Calculated properties

MN12-SX gives Nb$_{2}$MoReSe$_{8}$ (space group P3m1) (-1% equibiaxial strain in (0001)) a calculated band gap of 0.00 eV.